crystal & space group & case & method & remark & result \\
\hline
the gas-phase silylation Mo((CH3)3CN)2(N(CH3)2)2 + SiH4 → Mo((CH3)3CN)2(N(CH3)2)(SiH3) + HN(CH3)2 & - & - & transition-state theory with Eckart tunneling on PW6B95-D3(BJ)//ωB97X-D3(BJ) & not checked against measurements & log10 of the high-pressure-limit rate constant (cm³ molecule⁻¹ s⁻¹) at 100 °C -31.8; log10 of the high-pressure-limit rate constant (cm³ molecule⁻¹ s⁻¹) at 200 °C -28.0; log10 of the high-pressure-limit rate constant (cm³ molecule⁻¹ s⁻¹) at 300 °C -25.5; log10 of the high-pressure-limit rate constant (cm³ molecule⁻¹ s⁻¹) at 400 °C -23.7 \\
reduced-density amorphous InGaZnO$_{4}$ (ρ = 5.53 g cm⁻³) & - & O atom (bonded to 1 Ga and 3 Zn at 1.86 to 2.08 Å), no defects, quench #1 & HSE06 on r2SCAN geometries & such values missed their lab check; a learned potential made the glass & ¹⁷O quadrupolar coupling constant C_Q -2.53 MHz \\
hydroxylated m-HfO$_{2}$($\bar{1}$11) with 2.3 terminal and 2.3 bridging OH groups per nm² & - & reaction O-HfI3* + H2O → O-HfI2(OH)* + HI (co-reactant's ligand exchange; following O-H* + HfI4 → O-HfI3* + HI; the grafted Hf is bonded to two O and one OH of the surface), in-plane supercell area 1.31 nm² & HSE06-D3(BJ)//r2SCAN+rVV10 & not checked against measurements & precursor-state adsorption energy before reaction (negative = bound) -1.67 eV; reaction energy after desorption of the gaseous product, relative to the separated reactants 0.39 eV; best-site reaction energy including product desorption, from separated reactants to separated products (best of the sites found) 0.36 eV; energy of the adsorbed products relative to the separated reactants, before desorption -0.31 eV; E$_{des}$ (product) 0.70 eV \\
the reaction NH3* + F* → NH2* + HF* on Si-terminated PtSi(011) (axes b < a < c) & - & - & optB88-vdW//rev-vdW-DF2 & the same calculation in rev-vdW-DF2 missed its lab check; the saddle is mainly another motion than the bond's breaking; the top lies below the separated reactants or products & activation barrier with respect to the separately adsorbed reactants 1.42 eV \\
amorphous In-Ga-Zn-O (In:Ga:Zn = 4:1:1) & - & In atom (bonded to 5 O; 3.70 Å from the defect) at interstitial H (charge -1; as a hydroxyl; nearest metals Ga at 2.5 Å, In at 2.6 Å, In at 2.7 Å, Ga at 2.8 Å and In at 3.1 Å) & LAK on r2SCAN geometries & such values missed their lab check, which had only other elements; a learned potential made the glass; metals trap two of the electrons, and in HSE06 such forms are almost never as stable as charge +1; includes a lasting rearrangement of the glass & QCC C_Q for In-115 359 MHz \\
diamond cubic Si & Fd-3m & interstitial Fe, charge 0, spin 1, about Td symmetry & HSE06 & - & summed spin population Σρ(Fe) 2.32 electrons; summed spin population Σρ(Si) -0.31 electrons \\
Ru(0001) (clean surface) & - & tricarbonyl(2,3-dimethylbutadiene)ruthenium adsorbed on a full inhibitor layer of bis(dimethylamino)dimethylsilane (bound by SiMe2(NMe2)2 → SiC6H17N2* + ½ H2; 1.9 per nm²), less one molecule per cell,, in-plane cell area 1.57 nm² & r2SCAN+rVV10 & not checked against measurements & E$_{ads}$ of the molecule (negative = bound) -3.82 eV \\
bare (100) face of TiN & - & full inhibitor layer of pentanenitrile (bound by BuCN → C5H8N* + ½ H2), grafting density 2.8 molecules/nm², 1.78 nm² simulation cell & r2SCAN+rVV10 & this method missed its lab check on layers' densities and losses & average energy change of the reaction per molecule -1.27 eV; ΔE$_{rxn}$ for re-adsorbing the most weakly bound molecule -1.27 eV \\
alpha-aluminium oxide & R$\bar{3}$c & Sr atom occupying an Al lattice site (Sr$_{Al}$), RTA at 300 K, 1×10²⁰ cm⁻³ defects in the -1 charge state, Sr displaced from the lattice site on relaxation, without phonon–carrier scattering & PBEsol (partly with r2SCAN force constants) + T-matrix and Boltzmann transport & the same calculation in r2SCAN missed its lab check on dopants that give free carriers; the defect's scattering is probably a little low & vibrational frequency below which modes carry 50% of the phonon heat flux 4.4 THz; phonon mean free path Λ corresponding to a normalized cumulative thermal conductivity of 50% 38 nm \\
Cl on O's site in amorphous In-Ga-Zn oxide (In:Ga:Zn = 3:2:1) & - & at an O site originally bonded to Ga at 1.88 Å, Zn at 1.98 Å, In at 2.36 Å, In at 2.58 Å, Fermi level at the conduction band minimum, against ½Cl2 and ½O2 & HSE06 & a learned potential made the glass; not checked against measurements; one site in one model; includes a lasting rearrangement of the glass & formation energy of the defect in the -1 charge state 2.86 eV \\
rutile tin(IV) oxide & - & Mo interstitial (Mo$_{i}$) & r2SCAN & - & QTAIM charge of the Mo atom with the defect in the +3 charge state 1.81 e; QTAIM charge of the Mo atom with the defect in the +2 charge state 1.74 e \\
bare W(110) & - & reaction [C4H12NSi]* + Hf(NMe2)4 → NMe2* + [C4H12NSi]Hf(NMe2)3* (Hf(NMe2)4 = tetrakis(dimethylamido)hafnium) at a full inhibitor layer of bis(dimethylamino)dimethylsilane (bound by SiMe2(NMe2)2 → SiC4H12N* + C2H6N*; 1.3 per nm²), 1.48 nm² cell, gas at 10 Pa & transition-state theory on r2SCAN+rVV10 & not checked against measurements; from a constrained structure, not a true saddle; the final products' energy is unknown; with estimated vibrations & log10 of the net rate per site in s⁻¹ at 150 °C, ignoring competing reactions -32.9; log10 of the net rate per site in s⁻¹ at 250 °C, ignoring competing reactions -27.9; log10 of the net rate per site in s⁻¹ at 350 °C, ignoring competing reactions -24.5 \\
[Fe(HP$_{2}$O$_{7}$)(OH)(H$_{2}$O)$_{3}$]⁻(aq) & - & octahedral, sextet, ligand bound by 2 phosphoryl O, protonated at phosphoryl O; ligand, in any protonation state: pyrophosphate & ωB97M-V/SMD//B3LYP-D4 with 12 explicit outer waters & - & net IAO charge on the outer-sphere waters -0.11 e \\
the gas-phase dissociative ionization e⁻ + Mn(CO)4 → Mn(CO)3⁺ + CO + 2 e⁻ & - & - & r2SCAN-D4//ωB97X-D3(BJ) & not checked against measurements; a ground state's spin is unsure & 0 K thermochemical threshold energy 8.97 eV \\
the aqueous conversion of [Ce(OH)(H2O)7]³⁺ (dodecahedral, singlet) to [Ce(OH)(H2O)6]³⁺ (pentagonal bipyramidal, singlet) & - & balanced by liquid water & r2SCAN-D4/SMD//B3LYP-D4 with no outer waters & not checked against measurements & standard Gibbs energy change (ΔG°, 25 °C) 17.5 kJ mol⁻¹ \\
a-SiO$_{2}$ (4.1 OH/nm²) & - & etch step (*O)3SiF + SF4(g) → (*O)2SiF2 + *OSF3 (SF4 breaking the Si-O back bond), central Si with r(Si–F) = 1.58 Å and r(Si–O) = 1.60, 1.61, 1.63 Å before reaction, scissile bond 1.60 Å, A$_{cell}$ = 1.45 nm² & HSE06-D3(BJ)//r2SCAN+rVV10 with a CCSD(T) cluster correction & r2SCAN+rVV10 missed its lab check on barriers; one patch of a glass that a learned potential made; one site of one small amorphous model; the reference surface relaxed to a lower form; the surface is metastable, as it has a lower form & activation barrier relative to the adsorbed reactants 1.05 eV; E$_{TS}$ (relative to separated reactants) 0.54 eV; back-reaction barrier 0.26 eV; overall E$_{a}$ (max. rise from any state to a later state) 1.05 eV \\
free pair of neutral beryllium and tantalum atoms & - & lowest-energy electronic solution found, vs. two non-interacting atoms & scalar-relativistic ωB97M-V & not checked against measurements & interaction energy at a separation of 0.15 Å 8662.9 eV; interaction energy at a separation of 0.2 Å 4776.3 eV; interaction energy at a separation of 0.25 Å 2894.1 eV; interaction energy at a separation of 0.3 Å 1885.7 eV; interaction energy at a separation of 0.35 Å 1285.3 eV; interaction energy at a separation of 0.4 Å 899.0 eV \\
zircon-type hafnium(IV) silicate & - & N diffusing interstitially, path: the lowest for long-range travel along one line, charge -3 & PBEsol & a rival form or path lies close; not checked against measurements & volume of migration, defined as +∂E$_{m}$/∂p -4.9 Å^3; ∂E$_{m}$/∂ε$_{biax}$ in the (001) plane, tensile strain positive 144 meV/%; lowest (signed) strain coefficient of the migration energy among orientations, under uniaxial tension along [100] 67 meV/%; largest (most positive) strain coefficient of the migration energy among orientations, under uniaxial tension along [100] 69 meV/% \\
O at the asymmetric 52.2° grain boundary (3 -4 0)/(2 -11 10) (Σ75) in fcc Ir & - & lowest arrangement found, 3.61 solute atoms per nm² & PBEsol + Landauer transport & the same calculation in r2SCAN missed its lab check on pure metals' clean boundaries; the solute changed the boundary's structure & excess specific resistance relative to the clean boundary 0.083 fΩ m²; area-specific resistance 0.655 fΩ m²; average probability that an electron coming from the (3 $\bar{4}$ 0) grain is reflected 57.6 %; average probability that an electron coming from the (2 $\bar{1}$1 10) grain is reflected 56.9 %; conductance per area from the Landauer formula 0.8738 ×10¹⁵ S/m² \\
beta-trisilicon tetranitride & - & As atom occupying a N lattice site (As$_{N}$), charge state +2, arsenic relaxed from the 6h nitrogen site to an interstitial-like position next to the vacancy & PBEsol & - & on-site IFC of As (softest axis) 8.6 eV/Å²; intermediate principal value of the onsite force-constant tensor Φ$_{ii}$ of the arsenic atom 9.0 eV/Å²; on-site force constant of As along the stiffest direction 15.9 eV/Å² \\
a free-standing (110) film of 4 cation layers cut from rutile (P42/mnm) GeO2 & - & 2×1 cell, with 1 H2O taken up on each face per 36 Å² cell & r2SCAN+rVV10 & not checked against measurements & surface stress component parallel to the 5.75 Å lattice vector (positive = tensile) 2.36 N/m; transverse surface stress (90° to the 5.75 Å cell axis, tensile > 0) -0.04 N/m; absolute value of the shear surface stress τ$_{xy}$ with x parallel to the 5.75 Å lattice vector 0.00 N/m \\
CoSi2 & Fm-3m & free-standing 3.07 nm thick (111) film, 30 atomic layers, both faces Si-terminated and cut 0.77 Å above the next Co layer, with 8.2 F atoms/nm² adsorbed in an ordered layer on the top face, 300 K, current along [10-1], by projection on atomic spheres & r2SCAN & - & fraction of the ballistic conductance carried by surface states (more than 75% of their weight within 5 Å of the surface) 3 % \\
amorphous In-Ga-Zn-O (In:Ga:Zn = 3:1:1) & - & O atom (bonded to 2 In and 1 Ga; 3.45 Å from the defect) at interstitial H (charge -1; as a hydroxyl; nearest metals In at 2.7 Å, In at 2.8 Å, In at 2.9 Å, Ga at 2.9 Å and Zn at 3.1 Å) & LAK on r2SCAN geometries & such values missed their lab check; a learned potential made the glass; it may ionize in a larger cell; metals trap two of the electrons, and in HSE06 such forms are almost never as stable as charge +1; includes a lasting rearrangement of the glass & ¹⁷O quadrupolar coupling constant C_Q 5.31 MHz \\
interstitial H in amorphous In-Zn oxide (In:Zn = 1:3) & - & 153-atom sample no. 5 & HSE06 (relaxed in HSE06) + transition-state theory with r2SCAN prefactors & a learned potential made the glass; the activation energy is too high, to judge by measurements; the highest saddle's energy is only estimated & E$_{a}$(D) of the defect (q = +1, 100–400 °C) 1.32 eV; base-10 logarithm of the diffusivity prefactor D$_{0}$ in cm²/s in the +1 charge state, 100–400 °C -1.7 \\
polar Pca2₁ ZrO$_{2}$ with cation-site fractions of 12.5% Y and 12.5% Ta & - & zero stress, one Zr$_{24}$Y$_{4}$Ta$_{4}$O$_{64}$ special quasirandom structure (SQS) & HSE06 & - & direction-averaged clamped-strain static permittivity 26.3; static k value along the long a-axis at fixed strain 21.7; static relative permittivity ε$_{r}$ along the b axis at constant strain 28.6; static dielectric constant parallel to the polarization axis c at constant strain 28.6 \\
4H hexagonal GdAlO3 & - & stress-free & HSE06 on r2SCAN+rVV10 geometries & not checked against measurements; the 4H hexagonal cell's phonons weren't tested & energy relative to perovskite 525.2 meV per formula unit \\
pseudomorphic Ti on Ir(110) & - & - & PBEsol & the same calculation in r2SCAN+rVV10 missed its lab check on wetting & wetting energy per atom for monolayer 1 (relative to unstrained bulk metal, negative if wetting is favorable) -1.92 eV; incremental formation energy per atom of layer 2 vs. unstrained bulk metal 0.30 eV; incremental formation energy per atom of layer 3 vs. unstrained bulk metal -0.08 eV; excess surface energy of the monolayer-covered substrate over the bare substrate, bulk-metal reference -2.96 J m⁻²; cohesive energy per atom of the first monolayer on the substrate, including film–substrate bonding, vs. free atoms (positive = bound) 7.74 eV; overlayer-to-subsurface energy difference per atom, E$_{sub}$ − E$_{surf}$, for the first ML capped by one substrate layer -0.21 eV \\
dissociation of SiI$_{3}$N(C(CH$_{3}$)(NCH$_{3}$))(CH$_{3}$)* into Me-amd* and SiI$_{3}$* on the Si-terminated IrSi(011) surface (axes b < a < c) & - & Me-amd: N,N'-dimethylacetamidinate & optB88-vdW//rev-vdW-DF2 & the same calculation in rev-vdW-DF2 missed its lab check; a lower, chelated state may have been missed; the path may rise further; a lower path, on which other bonds change too, may exist; only an estimate, as no saddle converged; further bonds break past the saddle & forward activation barrier from the adsorbed reactant 0.61 eV \\
amorphous In-Ga-Zn-O (In:Ga:Zn = 2:3:1) & - & In atom (bonded to 6 O at 2.09 to 2.41 Å), no defects, quench #2 & HSE06 on r2SCAN geometries & such values missed their lab check, which had only other elements; a learned potential made the glass & QCC C_Q for In-115 -264 MHz \\
Bi cluster with 6 atoms on Ta(110) & - & lowest-energy structure found, unreacted with the surface & PBEsol & the same calculation in r2SCAN+rVV10 missed its lab check; a larger cell may hold a lower, longer shape & island binding energy per atom with respect to well-separated adatoms (> 0 if bound) 0.05 eV; energy required to detach a single atom from the cluster onto the bare surface as an isolated adatom -0.05 eV; cluster binding energy per atom with respect to atoms in vacuum (> 0 if bound) 4.46 eV; dissociation energy into adsorbed 4-atom and 2-atom clusters -0.17 eV; dissociation energy into adsorbed 3-atom and 3-atom clusters -0.21 eV \\
reaction GaH(OH)$_{2}$(g) + e⁻ → Ga(OH)$_{2}$⁺(g) + H⁻(g) + e⁻ & - & - & PBE0-D3(BJ)//ωB97X-D3(BJ) & not checked against measurements & 0 K thermochemical threshold energy 10.45 eV \\
molybdenum & Im$\bar{3}$m & free-standing [111] NW (diameter 0.47 nm), temperature 300 K, axial current flow, 3 atoms in the 1D unit cell & RPBE on rescaled r2SCAN geometries & not checked against measurements; the relaxation wasn't fully converged; functionals differ widely on its moments; another spin state competes & ballistic conductance 6.94 G₀; G$_{ballistic}$/A 3.08 ×10¹⁵ S/m²; (G$_{bal}$/A)/(G$_{bal}$/A)_bulk 2.52; conductivity relative to bulk at the same constant relaxation time 1.57 \\